First-principles data

DFT (r2SCAN) predicts that SrGeCl6 (Fm-3m) has an energy of formation of -1.48 eV/atom.
DFT (r2SCAN) gives tetragonal Ag3 Co3 Sn2 (P-4m2, No. 115) (remark: doubtful) an energy of formation of 0.28 eV/atom.
PET-OMAD-S (machine-learned potential) gives monoclinic As1 Cs1 Cu1 (C2/m, No. 12) a bulk modulus of 24 GPa.
PET-OMat-S (machine-learned potential) predicts that HfPdHg2 (P4/mmm) has a bulk modulus of 104 GPa.
DFT (PBEsol) gives monoclinic As2 Bi1 La4 Sb1 (P2/m, No. 10) a density of states within about 0.2 eV of the Fermi level of 0.160 states/eV per atom.
r²SCAN+D3(BJ) predicts that monoclinic Nb1 Se2 Te2 Zr1 (C2/m, No. 12) has a density of states within about 0.2 eV of the Fermi level of 0.469 states/eV per atom, a shear modulus (Hill average) of 24.66 GPa, a Young's modulus (Hill average) of 59.14 GPa and a Poisson's ratio (Hill average) of 0.199.
rSCAN predicts that trigonal Ge1 Hf1 O8 Si2 (P3, No. 143) (remark: doubtful: it includes the strain energy of another functional's geometry) has an energy of formation of -2.84 eV/atom.
GFN1-xTB (tight binding) predicts that cubic Ir7 Sn1 (Fm-3m, No. 225) (remark: without LO-TO splitting) has a top optical phonon of 191 cm-1.
rev-vdW-DF2 predicts that tetragonal Cu5 Ni3 (P4mm, No. 99) has a calculated band gap of 0.00 eV.
DFT (r2SCAN) predicts that hexagonal Al3 Ce1 Co2 (P6/mmm, No. 191) (remark: doubtful) has a bulk modulus of 105 GPa.
WC gives tetragonal Al1 Bi1 O6 Pb2 (I4/m, No. 87) a hole mass (harmonic mean over directions) of 0.793 m_e.
DFT (r2SCAN) predicts that trigonal Au3 Ga6 Pd1 (P3m1, No. 156) (under 4 GPa) has a volume of 17.7 Å³/atom.
DFT (r2SCAN) predicts that rhombohedral Ca1 N2 Zr1 (R-3m, No. 166) (ordered P2/m structure with 50% unlike-atom pairs) has a lattice constant a of 3.389 Å, a lattice constant c of 16.28 Å, a density of 4.982 g/cm³ and a mean distance to the nearest neighbour of 2.316 Å.
DFT (LDA) gives rhombohedral Bi1 F6 Tl1 (R-3, No. 148) (remark: doubtful: it includes the strain energy of another functional's geometry) an energy of formation of -2.23 eV/atom.
MACE-MPA-0 (machine-learned potential) gives tetragonal Au1 Ba1 Ge3 (I4mm, No. 107) (remark: without LO-TO splitting) a top optical phonon of 170 cm-1.
DFT (r2SCAN) gives hexagonal Ga2 La1 (P6/mmm, No. 191) (uniaxial [1-100] strain of +1%) a density of states within about 0.2 eV of the Fermi level of 0.459 states/eV per atom, a mean Fermi velocity of 5.156 10⁵ m/s, an energy relative to the unstrained cell of 1.108 meV/atom and a uniaxial stress, positive in tension of 1.502 GPa.